Simulation summary

| compound | symmetry | case | method | result |
|---|---|---|---|---|
| Sn₂AlTi₅ (1 0 1) surface | I4/mcm | 11.5 Å film | MGGAC | N(E) within ~0.2 eV of E_F 1.045 states/eV per atom |
| In₂Te (0001) surface | P3̄m1 | 16.6 Å film | WC | N(E) within ~0.2 eV of E_F 0.345 states/eV per atom |
| Ti₂ZrC₃ | I4/mmm | - | DFT-r2SCAN | N(E) within ~0.2 eV of E_F 0.126 states/eV per atom |
| MnAl4 | - | (110) film, about 9 Å thick ({210} on the underlying cubic axes) | optPBE-vdW | N(E) within ~0.2 eV of E_F 0.543 states/eV per atom; spin polarization near E_F 2.69 %; maximum site-projected spin moment 1.888 μB |